Computed values

When tetragonal KMgSb in P4/nmm, no. 129 (biaxially strained by -3% in the (001) plane) is calculated with DFT-LDA (remark: doubtful; without LO-TO splitting), the top optical phonon is 316 cm-1. We ran DFT (PBEsol) on orthorhombic NiAg2Al5 in Pmm2, no. 25 (biaxially strained by +2.4% in the (001) plane) and found that its volume is 16 Å³/atom. We ran DFT (PBE) on orthorhombic Co2PtNi in Cmmm, no. 65 and found that its volume is 12 Å³/atom. We ran r2SCAN meta-GGA on trigonal Ge3N4 (germanium nitride) in P31c, no. 159 (biaxially strained by +1% in the (0001) plane) (remark: doubtful) and found that its hole mass (harmonic mean over directions) is 1.335 m_e. When unstrained HfO2 (phase not stated) is measured, the electronic permittivity is 4 (refractive index squared) and the refractive index is 1.95 (infrared). When t-hafnia (uniaxial strain ε = -0.8% along [100]) is calculated with r2SCAN meta-GGA, the lowest optical phonon at the zone centre (negative if imaginary) is 22.15 cm⁻¹, the mean electronic relative permittivity is 4.728 and the long-wavelength refractive index (mean over directions) is 2.174. We ran HSE06@PBE on monoclinic In6TeSe2S3 in Cm, no. 8 (uniaxial strain ε = -1.2% along [100]) and found that its calculated band gap is 1.1 eV. When tetragonal FePt2Pd in P4/mmm, no. 123 (lattice parameters set to FePt2Ni values) is calculated with DFT-LDA, the density of states within about 0.2 eV of the Fermi level is 1.189 states/eV per atom, the mean Fermi velocity is 3.091 10⁵ m/s, the spin polarisation near the Fermi level is -39.69 % and the largest spin moment on one atom is 3.035 μB. When hexagonal MoRh in P-6m2, no. 187 is calculated with DFT (PBEsol), the volume is 14 Å³/atom. When Ti4C3Si MAX phase is calculated with PET-MAD-S 1.6 (machine-learned potential), the elastic constant C44 is 157.9 GPa, the Poisson's ratio (Hill average) is 0.214, the longitudinal speed of sound in a polycrystal is 9.012 km/s, the transverse speed of sound in a polycrystal is 5.439 km/s and the elastic Debye temperature is 790.1 K. We ran DFT-LDA on tetragonal ordered PbS0.5Se0.5 in P4/mmm, no. 123 and found that its volume is 26 Å³/atom. When orthorhombic MnCoNi2 in Pmmm, no. 47 (-2.4% strain along the [100] axis, no transverse cell relaxation) is calculated with MEAM (force field), the energy relative to the unstrained cell is 6.583 meV/atom and the uniaxial stress, positive in tension is -8.089 GPa. When tetragonal Ba2HfO4 in I4/mmm, no. 139 is calculated with GW (G0W0@PBE), the calculated band gap is 4.7 eV.